Calculated properties

Compound; Space group; Functional; Remark; Theoretical band gap [eV]
orthorhombic Ga2SiF6; Pnnm; r²SCAN; -; 4.31
monoclinic Ba2PtAs2; C2/m; HSE06; -; 0.00
orthorhombic CsErCdTe3; Cmcm; r²SCAN+rVV10; 4f levels left out; 1.84
Sr3BiS4; I4/mmm; r²SCAN+rVV10; -; 0.00
orthorhombic KNiPaO4; Imma; r²SCAN+U; -; 3.24
trigonal CdNiRhF6; P-31c; HSE06; -; 2.72
Sr2Pt3; Cmce; r²SCAN; -; 0.00
monoclinic BaVF6; C2/m; HSE06; -; 3.22
tetragonal LaSnS; P4/nmm; HSE06; -; 0.00
orthorhombic Rb2LiGeBr5; Cmc21; HSE06; -; 3.24
tetragonal CaOs2P2; I4/mmm; r²SCAN; -; 0.00
tetragonal Cs3Sr2Br5Cl2; I4/mmm; HSE06; -; 5.54
TlMnBr6; C2/m; HSE06; -; 1.09
hexagonal Ti10Si3Sb3; P-62m; r²SCAN; -; 0.00
monoclinic Ba2ZnF6; P21/c; HSE06; -; 7.79
triclinic C11H12Cl2; P-1; HSE06; -; 5.17
tetragonal Y2PdAl8; P4/mmm; r²SCAN; -; 0.00
monoclinic Pb3Bi2S6; C2/m; HSE06; -; 1.01
orthorhombic KZnNpSe3; Cmcm; r²SCAN+rVV10; -; 0.81
hexagonal CsZnAs; P-6m2; HSE06; -; 1.14
rhombohedral Li16Nb2ON8; R-3; HSE06; -; 4.53
monoclinic Cs2Sb4S7; P21/c; HSE06; -; 2.27
hexagonal CoNb3Te8; P-6m2; HSE06; -; 0.00
CaNi(AsO4)(OH); P212121; HSE06; -; 4.26
LaY2Sn7; Cmmm; r²SCAN; -; 0.00
monoclinic C6O10N10F2; P21/c; r²SCAN+rVV10; -; 2.54
monoclinic KNaBa2(BO3)2; C2/m; HSE06; -; 5.13
tetragonal Ag2HgO2; P43212; r²SCAN; -; 0.69
SrAg2O2; I41/amd; HSE06; -; 2.67
tetragonal Cr4RuIr3; I4/mmm; r²SCAN; -; 0.00
monoclinic Sc6SnGe2Se3; C2/m; HSE06; -; 0.00
Tl2SeO4; Pnma; HSE06; -; 4.56